According to r2SCAN with HSE06 band edges, oxygen at the phosphorus position (O_P) in Al2 In1 P3 in Cc, monoclinic (4a position (0.14, 0.09, 0.39), optimal growth conditions for forming this defect) (remark: further charges may be stable) has a defect formation energy E^f for a mid-gap Fermi level of 2.39 eV.

At the r²SCAN level, the (100) face of Al2 Fe1 Ni1 Rh4 in P4/mmm, tetragonal (FeRh2Al-terminated, with NiRh2Al beneath and, on the other side, NiRh2Al-terminated, with FeRh2Al beneath) shows an averaged surface energy E_surf of 2.22 J m-2 and a mean tensile surface stress averaged over in-plane directions of 3.2 N/m.

At the r²SCAN level, the (0001) face of Pt1 Si3 Y2 in P6/mmm, hexagonal (terminated by a half layer of Y, with PtSi3 beneath) shows an averaged surface energy E_surf of 1.84 J m-2 and a mean tensile surface stress averaged over in-plane directions of -0.1 N/m.

At the HSE level, the (001) face of O4 Se4 Ti1 Y4 in C2/m, monoclinic (Se-terminated, with Ti beneath, from the bulk band edges) shows a CBM depth below vacuum of 5.23 eV.

According to r2SCAN+rVV10 with HSE06 band edges, a selenium monovacancy (V_Se) in Cu2 Mo1 Se4 in P-42m, tetragonal has a zero-phonon line (ZPL) for electron capture at q = +1 of 1.13 eV, a lattice relaxation energy for electron capture by the +1 charge state of 0.29 eV, an average phonon energy ⟨ħω⟩ for electron trapping at a defect of charge +1 of 12 meV, a lower limit on the Huang–Rhys factor for electron capture by a center of charge +1 of 23.7, a classical barrier for electron capture by multiphonon emission at a center of charge +1 of 0.63 eV and an emission peak energy for radiative electron capture in charge state +1 of 0.85 eV.

According to r2SCAN+U, the (101) surface of Sr3Fe2O5 in Immm (ending in half a plane of O over FeO, O and Sr) has a surface energy γ of 1.23 J m-2.

According to r²SCAN, K on Sn's site next to a vacancy of Sn in α-SnO in P4/nmm has an Eb for K_Sn^{-1} + V_Sn^{-2} ⇌ (K_Sn-V_Sn)^{-3} (positive = bound) of -0.14 eV.

At the r²SCAN level, a neutral cobalt monovacancy (V_Co) in B4 Ca2 Co1 Ru3 in P-4m2, tetragonal (Co-rich) shows an unrelaxed E_form of 2.87 eV and a total moment difference (final − initial) of 0.0 μB.

According to RPA+ on r2SCAN's orbitals, interstitial aluminum (Al_i) diffusion in O2 Zr1 (monoclinic, 3+ charge state) (remark: this method missed its lab check) has a diffusion barrier in the (1 0 0) plane of 2.39 eV.

According to r²SCAN, a random alloy of FeAl0.733Si0.267 in P4/mmm has a ΔEf of -0.21 eV per atom.

At the r2SCAN with HSE06 band edges level, a copper interstitial defect (Cu_i) in wurtzite BeSe shows a 300 K emission peak width (FWHM) for capture of a VBM hole by the 0 charge state of 0.37 eV.

At the r²SCAN level, the (100) face of In2 Ir1 Sr1 in Cmcm, orthorhombic (In2 Ir1 Sr1-terminated, with In2 Ir1 Sr1 beneath) shows a surface energy γ of 1.06 J m-2.

At the r2SCAN with HSE06 band edges level, a lithium-on-hafnium antisite (Li_Hf) in Hf1 Li1 Rb1 S3 in Cmcm, orthorhombic (remark: further charges may be stable) shows a trap level Et − Ev (-3/-1) of 1.04 eV and a trap depth Ec − Et (-3/-1) of 1.47 eV.

According to r²SCAN, the (10-11) face of Ca2 In1 Pd3 in R-3m, rhombohedral (terminated by a half layer of Pd, with Ca beneath) has a surface energy γ of 1.01 J m-2.

At the r²SCAN level, the (100) surface of Ca6SnO8 in Fm-3m (ending in Ca2SnO4 over O, from the bulk band edges) shows an ionization potential of 5.22 eV.

At the r²SCAN level, the Ag–Cu antisite pair in L12-ordered Cu3Ag (charge: 0) shows a ΔE for site exchange of a nearby atom pair of -0.05 eV.

At the r2SCAN with HSE06 band edges level, Sm on Bi's site in AgBiSCl2 in Cmcm (in the growth that favours it most) shows a formation energy E_f of the defect with charge +1 for a Fermi level at the top of the valence band of 0.11 eV, a formation energy E_f of the defect with charge 0 for a Fermi level at the top of the valence band of 0.48 eV, a formation energy E_f of the defect with charge -1 for a Fermi level at the top of the valence band of 2.93 eV and a formation energy E_f of the defect with charge -2 for a Fermi level at the top of the valence band of 4.70 eV.

At the r²SCAN level, the (010) face of Al4 Ba1 S7 in Pmn21, orthorhombic (terminated by Ba (out of BaS3), with 3 S (out of BaS3) and 2 Al beneath) shows an occupied surface-state energy relative to the VBM of 0.11 eV, an E_CBM − ESS (lowest unoccupied surface state) of 0.28 eV and an azimuthally averaged tensile surface stress of -0.6 N/m.

According to r2SCAN with HSE06 band edges, lithium at the strontium position (Li_Sr) in F4 Mg1 Sr1 in Cmc21, orthorhombic (remark: further charges may be stable) has a zero-phonon line (ZPL) for electron capture at q = 0 of 6.42 eV, a lattice relaxation energy for electron capture by the 0 charge state of 3.09 eV, an average phonon energy ⟨ħω⟩ for electron trapping at a defect of charge 0 of 53 meV, a lower limit on the Huang–Rhys factor for electron capture by a center of charge 0 of 58.6, a classical barrier for electron capture by multiphonon emission at a center of charge 0 of 0.90 eV and an emission peak energy for radiative electron capture in charge state 0 of 3.34 eV.

According to r2SCAN with HSE06 band edges, a nitrogen-on-boron antisite (N_B) in B1 N1 in F-43m, cubic has a trap level Et − Ev (-2/-1) of 5.53 eV and a trap depth Ec − Et (-2/-1) of 0.27 eV.

According to r2SCAN+rVV10, the (0001) face of La3 Sb5 Ti1 in P63/mcm, hexagonal (La3Sb3-terminated, with TiSb2 beneath) has a work function φ of 3.53 eV.

According to r2SCAN with HSE06 band edges, interstitial oxygen (O_i) in Ge3 O8 Si1 in P3221, trigonal has a number of unpaired electrons in the +2 charge state of 2, a number of unpaired electrons in the +1 charge state of 1, a number of unpaired electrons in the 0 charge state of 0.00, a number of unpaired electrons in the -1 charge state of 1 and a number of unpaired electrons in the -2 charge state of 0.00.

At the r2SCAN+rVV10 level, the Sn–Te antisite pair in Au1 Sn1 Te1 in P213, cubic (charge: 0) shows a ΔE for site exchange of a nearby atom pair of 0.62 eV.

At the r²SCAN level, Pd6 Pt3 Sn1 in P21/m, monoclinic shows a volume of 15.5 Å³/atom.